Y3ZrIr8 (Cm), Sc substituting for Y (next to 12 Ir, 1 Y and 3 Zr), 1 in 9
functional: hybrid DFT (HSE06)
density of states within about 0.4 eV of the Fermi energy: 0.508 states/eV per atom

K2NiF4-type Sr₂VO₄, Mg substitutional on vanadium, 1 of 5 replaced
functional: DFT (r2SCAN)
density of states within about 0.4 eV of the Fermi energy: 0.188 states/eV per atom
spin polarisation in the vicinity of the Fermi level: 89.94 %
total spin moment m_s of the cell: 2 μB
largest on-site spin moment: 0.437 μB

orthorhombic Zr₃InN (Cmcm), P substitutional on N, 1 of 6 replaced
functional: DFT-PBEsol
density of states within about 0.4 eV of the Fermi energy: 0.601 states/eV per atom

cubic GdAgCu₄ (F4̄3m), neutral H interstitial defect, 24-site supercell
functional: DFT-PBEsol
density of states within about 0.4 eV of the Fermi energy: 0.459 states/eV per atom
spin polarisation in the vicinity of the Fermi level: -9.67 %
total spin moment m_s of the cell: 28.66 μB

tetragonal Y₂MnPt₃Si₄ (P4̄m2), Mo substitutional on Mn, 1 of 4 replaced
functional: DFT (r2SCAN)
density of states within about 0.4 eV of the Fermi energy: 0.364 states/eV per atom
spin polarisation in the vicinity of the Fermi level: -1.04 %
total spin moment m_s of the cell: 10.09 μB
largest on-site spin moment: 3.677 μB

tetragonal HfTi₂N₃ (P4/nmm), C substitutional on N (next to 6 Ti), 1 of 24 replaced
functional: hybrid DFT (HSE06)
density of states within about 0.4 eV of the Fermi energy: 0.300 states/eV per atom

cubic Sc₄O (Pm3̄m), W substitutional on Sc (12-fold site), 1 of 32 replaced
functional: DFT (LDA)
density of states within about 0.4 eV of the Fermi energy: 1.328 states/eV per atom

rhombohedral Ir₃NiB₃ (R3̄)
functional: DFT (LDA)
density of states within about 0.4 eV of the Fermi energy: 0.367 states/eV per atom